DFT results

Q: What does SCAN give for SnSiO4 in Pmma?
A: The average electron effective mass is 0.54 mₑ.

Task: estimate the GGA-PBE result for Al$_{2}$CdMgSc$_{2}$O$_{8}$ in #6 (on the lattice of Sc2MgCdGa2O8).
Answer: average electron effective mass 0.44 mₑ

Q: What does GGA-PBEsol give for Cu$_{2}$AgRh in #25?
A: The average volume per atom is 13.4 Å³ per atom.

Q: What does PW91 give for MgNiO2 in R-3m (+1.2% biaxial strain in the (0001) plane) (remark: doubtful)?
A: The hole effective mass m$_{h}$* harmonically averaged over directions is 4.211 mₑ.